Simulation summary

| formula | system | method | remark | QTAIM charge of the Cu atom [e] | Q_Bader(ligands, total) [e] | displacement of the Cu atom toward the vacuum [Å] | number of remaining Cu–surface bonds |
|---|---|---|---|---|---|---|---|
| Cu2O (111) surface, no adsorbates | top Cu atom (originally bonded to 1 O) carrying 1 Cl and 2 NH3 (the surface has 1 H on its O atoms), surface area of 1.24 nm² per cell | r2SCAN+rVV10 | a state may be metastable; another spin state is close in energy; its electronic state is in doubt | 0.57 | -0.36 | 2.99 | 0 |